TaSbO5 in I4mm by DFT-PBE → atomic volume 19.1 Å³ per atom
Co3Pt2Ni3 in P-4m2, under biaxial strain of -0.8% in the (001) plane by DFT (LDA) → magnetization M 0.87 μB/atom
In2GaP3 in Imm2, -2.4% uniaxial strain along [001] by DFT (LDA) → atomic volume 22.9 Å³ per atom
Li3WCl6 in Fm-3m by PET-MAD-S 1.6 (machine-learned potential) → lowest q = 0 optical phonon frequency ν_opt (minus sign if imaginary) -195.5 cm⁻¹
moschelite (HgI) in I4/mmm, at 2 GPa by LDA (VWN) → effective mass of electrons 0.16 mₑ
CsLuTi2O6 in Amm2, at 6 GPa by DFT-PBEsol → effective mass of electrons 1.42 mₑ
ZnS2 in Pa-3 by DFT-PBE → bulk elastic modulus 70 GPa
In3GaSe2S2 in P3m1, under biaxial strain of -3% in the (0001) plane by PBE+D3(BJ) → strain energy per atom 14.78 meV/atom, mean in-plane stress (negative in compression) -3.056 GPa
SiGe in P3m1, under an applied pressure of 1 GPa by DFT-PBE → atomic volume 21.8 Å³ per atom
IrAgCd4Al2 in R3m by DFT-PBEsol → D_calc 8.722 g/cm3, nearest-neighbor distance averaged over all atoms 2.687 Å, unit-cell parameter a 4.366 Å, lattice constant c 27.81 Å, mean bond length between the Al site and its 14 nearest neighbours 3.150 Å
ScCu3Se3 in R-3, under biaxial strain of -1.5% in the (0001) plane by DFT-PBEsol → calculated energy gap 0.69 eV
SnSc2Te4 in R-3m, in the GeSc2Te4 lattice by r2SCAN+rVV10 (remark: doubtful: the gap is so narrow that the bands may be inverted) → hole eff. mass (directional harmonic avg.) 0.487 mₑ
Cd3SeTe2 in Cm by DFT-PBE → effective mass of electrons 0.06 mₑ
ClF3 in Cmc2_1 by rev-vdW-DF2 (remark: doubtful) → effective mass of electrons 4.23 mₑ
ScAl2GaO6 in R3 by MACE-MPA-0 (machine-learned potential) → lowest q = 0 optical phonon frequency ν_opt (minus sign if imaginary) 183.8 cm⁻¹
WSeTe, sheet by DFT-PBEsol (remark: doubtful) → E_vac − E_CBM 3.87 eV
SnPbSi in Cm by DFT-PBE → density of states within about 0.2 eV of the Fermi energy 0.122 states/eV per atom, Hill shear modulus 23.07 GPa, VRH Young's modulus 57.89 GPa
TaNb2MoCo8 in P-4m2 by TPSS → magnetization M 0.33 μB/atom
TiHfCN in R3m by DFT-PBEsol → atomic volume 10.8 Å³ per atom
MgO, uniaxial strain ∥ [111]: +3%, transverse dimensions constant by GW (G0W0@PBE) → calculated energy gap 6.40 eV; vs experiment: unstrained MgO (Fm-3m): band gap 7.7 eV (approximate)
rhombohedral Sb in R-3m by LAK (remark: doubtful: the k-mesh, or the interpolation on it, may be too coarse) → density of states within about 0.2 eV of the Fermi energy 0.052 states/eV per atom, unscreened plasma energy averaged over polarisation directions 1.989 eV, in-plane Drude plasma frequency 2.173 eV, Drude plasma energy ħω_p along the c axis 1.556 eV, direction-averaged ρλ 101.1 10⁻¹⁶ Ω m², in-plane ρλ product 89.57 10⁻¹⁶ Ω m²
Al3PAs2 in P3m1 by DFT-PBEsol → bulk elastic modulus 77 GPa
ferroelectric orthorhombic ZrO2 by r2SCAN+rVV10 → E_f -3.80 eV/atom; vs experiment: ZrO2 (phase not stated): formation enthalpy -1101.3 kJ/mol (298 K)
beta-GeTe by MACE-MPA-0 (machine-learned potential) (remark: doubtful: it includes the strain energy of another functional's geometry) → E_f -0.10 eV/atom; vs experiment: GeTe (R3m): formation enthalpy -33.5 kJ/mol
Pb3Sn3STe5 in Pmmm by PET-OMAD-S (machine-learned potential) → Hill shear modulus 21.53 GPa, VRH Young's modulus 55.38 GPa, Voigt-Reuss-Hill Poisson ratio ν_VRH 0.286, polycrystalline P-wave velocity 3.131 km s⁻¹, polycrystalline transverse sound velocity 1.714 km s⁻¹, θ_D from the mean sound velocity 180.9 K
PtIr3Ge2Si2 in Amm2 by MACE-MPA-0 (machine-learned potential) (remark: without LO-TO splitting) → highest Γ-point phonon frequency 289 cm⁻¹
MnFe3 in Pm-3m, (001) in-plane biaxial strain of +1.5%, no out-of-plane cell relaxation by DFT-PBEsol (remark: doubtful) → lowest q = 0 optical phonon frequency ν_opt (minus sign if imaginary) 122.0 cm⁻¹
YGaAlN3 in Cm, -1.5% uniaxial strain along [001] by DFT-PBEsol → calculated minimum direct band gap 2.297 eV
Sn2FeNbO6 in Amm2 by DFT-PBE → atomic volume 14.0 Å³ per atom
Zn5SSe4 in R3m, +1% biaxial strain in the (0001) plane, other dimensions held by DFT-PBEsol → nearest-neighbor distance averaged over all atoms 2.415 Å, minimum distance from S to its nearest neighbors 2.329 Å, maximum first-shell bond length around sulfur 2.396 Å
MgInAlO4 in R3m by SevenNet-0 (machine-learned potential) (remark: without LO-TO splitting) → highest Γ-point phonon frequency 669 cm⁻¹
ZrMoN2 in P-3m1 by TPSS → atomic volume 11.1 Å³ per atom